First-principles data

| Crystal | System | Method | Remark | Result |
|---|---|---|---|---|
| single Sn adatom on a free-standing pristine 1H-WSe2 monolayer | - | rev-vdW-DF2 on r2SCAN+rVV10 geometries | not checked against measurements; assumes that the spin changes freely | out-of-plane migration barrier through the layer from the landing site 4.92 eV |
| amorphous phase of In-Ga-Zn-O with 5:1:6 cation stoichiometry | Zn atom (bonded to 4 O; 3.92 Å from the defect) at an O vacancy holding two H (charge +2; as one H on metal and a hydroxyl; the missing O was bonded to 1 In, 1 Ga and 1 Zn; nearest metals Zn at 1.7 Å, Ga at 2.0 Å, In at 2.8 Å, Zn at 3.3 Å and Zn at 3.3 Å) | LAK on r2SCAN geometries | such values missed their lab check; a learned potential made the glass | nuclear quadrupole coupling constant C_Q of ⁶⁷Zn 33.5 MHz |
| amorphous Al2O3 with 7.2 OH/nm² | reaction AlMe3 → AlMe2* + Me* (AlMe3 = trimethylaluminium) at a full inhibitor layer of (dimethylamino)trimethylsilane (bound by SiMe3(NMe2) + H* → SiC3H9* + C2H7N; 2.7 per nm²), less one molecule per cell,, supercell area 1.11 nm², p_gas = 10 Pa | transition-state theory on r2SCAN+rVV10 | not checked against measurements; from a constrained structure, not a true saddle; one patch of a glass that a learned potential made; the product can fall back, so it assumes a further step that takes 1 s; the slab has a lower form; with estimated vibrations | log10 of the site-normalized net reaction rate in s⁻¹ at 150 °C, with competing channels neglected -23.2; log10 of the site-normalized net reaction rate in s⁻¹ at 250 °C, with competing channels neglected -19.0; log10 of the site-normalized net reaction rate in s⁻¹ at 350 °C, with competing channels neglected -16.5 |
| amorphous HfO2 with 6.7 OH per nm² | reaction PCl3 → PCl2* + Cl*, 1.19 nm² cell | r2SCAN+rVV10 | one patch of a glass that a learned potential made; other bonds change too | length of the P-O bond created by the reaction, measured in the product 1.57 angstrom; length of the Cl-Hf bond created by the reaction, measured in the product 2.56 angstrom |